First-principles data

Crystal; System; Theory; Remark; Elastic constant C11 [GPa]; Elastic constant C12 [GPa]; Elastic constant C13 [GPa]; Elastic constant C33 [GPa]; Elastic constant C44 [GPa]
wurtzite Al0.67Sc0.33N containing 8.33 at.% lanthanum relative to total cations; cell and ions relaxed to zero stress, one Al28Sc16La4N48 SQS cell, single ferroelectric domain; LDA; not checked against measurements; 251; 143; 128; 203; 79